DFT results

At the PBEsol at r2SCAN's lattice level, the complex formed by substitutional carbon and the chlorine interstitial (C_Si–Cl_i) in diamond cubic silicon (space group Fd-3m) (charge +1, C1 symmetry, local vibrational mode: the 2nd highest of 3, mainly a stretch of Si-C) shows a harmonic frequency calculated in the 64-atom host supercell with one k-point of 607 cm-1.
According to DFT (PBEsol), the band of the symmetric Si-Cl stretch of Cl bonded to Si (mixed with the skeletal bend at Si bonded to C, two Cl and O; one mode per cell) at the reacting site after the step O-H* + Si(nPr)Cl3 → O-Si(nPr)Cl2* + HCl on amorphous SiO2 with 4.1 OH/nm² (1.5 nm² cell) (remark: such values missed their lab check in r2SCAN+rVV10; one small patch, and a learned potential made the glass; the product may have lower forms; less sure, as it couples to atoms that were held) has a harmonic wavenumber of 487 cm-1.